{"compound": "non-crystalline SiO2 with 4.1 surface OH groups per square nanometer", "system": "MoOCl4 adsorbed on a full inhibitor layer of bis(dimethylamino)dimethylsilane (bound by SiMe2(NMe2)2 + H* → SiC4H12N* + C2H7N; 2.1 per nm²), 1.45 nm² periodic slab model", "method": "r2SCAN+rVV10", "remark": "one patch of a glass that a learned potential made; the adsorbed precursor is ionized, so this holds only at about one per cell; the slab has a lower form", "d(O_ads–Si_surf), shortest [angstrom]": 3.15, "h(Mo) of the precursor above the uppermost heavy atom of the unperturbed layer [angstrom]": 0.5, "net Bader charge on the adsorbed molecule [e]": -0.51}
{"compound": "clean NiSi(010) (Pnma setting, b the shortest axis)", "system": "tricarbonyl(trimethylenemethane)ruthenium adsorbed, 1.13 nm² periodic slab model", "method": "r2SCAN+rVV10", "remark": "a lower, reacted state exists; the adsorbed molecule has a nearly broken bond; the slab has a lower form", "d(O_ads–Si_surf), shortest [angstrom]": 1.73, "d(C_ads–Ni_surf), shortest [angstrom]": 1.90, "d(C_ads–Si_surf), shortest [angstrom]": 1.99, "Δd_max(Ru–C)/d_0 upon adsorption [%]": 24, "net Bader charge on the adsorbed molecule [e]": -1.85}
{"compound": "amorphous Si3N4 with 4.3 NH2 and 4.3 NH per nm²", "system": "RuO4 adsorbed on a full inhibitor layer of HCOOH (bound by HCOOH + NH2* → CHO2* + NH3; 4.3 per nm²), less one molecule per cell,, 1.16 nm² cell", "method": "r2SCAN+rVV10", "remark": "one patch of a glass that a learned potential made; the slab has a lower form", "d(O_ads–Si_surf), shortest [angstrom]": 2.87, "h(Ru) of the precursor above the uppermost heavy atom of the unperturbed layer [angstrom]": 0.1, "net Bader charge on the adsorbed molecule [e]": -0.15}
{"compound": "clean C54-TiSi2(001)", "system": "butanal adsorbed, 1.57 nm² periodic slab model", "method": "r2SCAN+rVV10", "remark": "the adsorbed molecule has a nearly broken bond; the slab has a lower form", "d(O_ads–Si_surf), shortest [angstrom]": 1.80, "d(C_ads–Si_surf), shortest [angstrom]": 1.97, "d(O_ads–Ti_surf), shortest [angstrom]": 2.22, "Δd_max(C–O)/d_0 upon adsorption [%]": 21, "net Bader charge on the adsorbed molecule [e]": -1.54}